Simulation summary

At the r2SCAN+rVV10 level, one NO molecule in low-density amorphous SiO<sub>2</sub> network (guest stationary in the most stable position of one cell, its centre 3.17 Å from the nearest atom of the empty glass, nearest guest–host pair N–O at 2.97 Å) (remark: the glass is a bond-switching model; the search can miss sites where the gas takes an electron or reacts) shows a maximum guest harmonic frequency in the frozen-host approximation of 2000 cm⁻¹, a 2nd highest harmonic frequency of the guest (host atoms fixed) of 110 cm⁻¹, a 3rd highest harmonic eigenfrequency of the guest with the glass immobilised of 70 cm⁻¹, a 4th highest harmonic vibrational wavenumber of the guest in the rigid glass of 60 cm⁻¹ and a 5th highest harmonic vibrational wavenumber of the guest in the rigid glass of 40 cm⁻¹.
According to r2SCAN+rVV10, one Ne atom in Zr<sub>2</sub>Al<sub>2</sub>O<sub>7</sub> (amorphous) (guest stationary in the most stable position of one cell, its centre 2.55 Å from the nearest atom of the empty glass, nearest guest–host pair Ne–O at 2.59 Å) (remark: a learned potential made the glass) has a maximum guest harmonic frequency in the frozen-host approximation of 200 cm⁻¹, a 2nd highest harmonic frequency of the guest (host atoms fixed) of 170 cm⁻¹ and a 3rd highest harmonic eigenfrequency of the guest with the glass immobilised of 140 cm⁻¹.
At the r2SCAN+rVV10 level, one triplet O2 molecule in TiSi<sub>2</sub>O<sub>6</sub> (amorphous) (at one cell's bottleneck, in a ring of 3 Ti, 3 Si and 6 O atoms, centred 2.09 Å from the nearest atom of the undisturbed glass, closest contact O to O 2.54 Å, at the transition state) (remark: a learned potential made the glass; the search can miss sites where the gas takes an electron or reacts) shows a maximum guest harmonic frequency in the frozen-host approximation of 1610 cm⁻¹, a 2nd highest harmonic frequency of the guest (host atoms fixed) of 280 cm⁻¹, a 3rd highest harmonic eigenfrequency of the guest with the glass immobilised of 240 cm⁻¹, a 4th highest harmonic vibrational wavenumber of the guest in the rigid glass of 200 cm⁻¹ and a 5th highest harmonic vibrational wavenumber of the guest in the rigid glass of 180 cm⁻¹.
According to r2SCAN+rVV10, one NH3 molecule in GeSe<sub>2</sub> (amorphous) (guest stationary in the most stable position of one cell, its centre 1.65 Å from the nearest atom of the empty glass, nearest guest–host pair N–Ge at 2.00 Å) (remark: a learned potential made the glass; bonds of the glass change) has a maximum guest harmonic frequency in the frozen-host approximation of 3390 cm⁻¹, a 2nd highest harmonic frequency of the guest (host atoms fixed) of 3320 cm⁻¹, a 3rd highest harmonic eigenfrequency of the guest with the glass immobilised of 3060 cm⁻¹, a 4th highest harmonic vibrational wavenumber of the guest in the rigid glass of 1590 cm⁻¹, a 5th highest harmonic vibrational wavenumber of the guest in the rigid glass of 1560 cm⁻¹ and a 6th highest harmonic vibrational wavenumber of the guest in the rigid glass of 1340 cm⁻¹.
According to r2SCAN+rVV10, one Ar atom in Hf<sub>2</sub>Si<sub>2</sub>O<sub>5</sub>N<sub>2</sub> (amorphous) (guest stationary in the most stable position of one cell, its centre 2.61 Å from the nearest atom of the empty glass, nearest guest–host pair Ar–O at 2.81 Å) (remark: a learned potential made the glass) has a maximum guest harmonic frequency in the frozen-host approximation of 170 cm⁻¹, a 2nd highest harmonic frequency of the guest (host atoms fixed) of 130 cm⁻¹ and a 3rd highest harmonic eigenfrequency of the guest with the glass immobilised of 100 cm⁻¹.
According to r2SCAN+rVV10, one He atom in Si<sub>30</sub>B<sub>8</sub>O<sub>72</sub> glass (a borosilicate with cation ratio B:Si = 4:15) (at one cell's bottleneck, in a ring of 8 Si, 3 B and 11 O atoms, centred 1.99 Å from the nearest atom of the undisturbed glass, closest contact He to O 2.34 Å, at the transition state) (remark: the glass is a bond-switching model) has a maximum guest harmonic frequency in the frozen-host approximation of 430 cm⁻¹ and a 2nd highest harmonic frequency of the guest (host atoms fixed) of 160 cm⁻¹.